Calculated properties

| Crystal | Space group | Case | Functional | Remark | Electron affinity [eV] |
|---|---|---|---|---|---|
| Sb2AsS2 | C2/m | 2D sheet, N = 2 layers | HISS+SOC | doubtful: this k-mesh is coarse for a metal | 3.5 |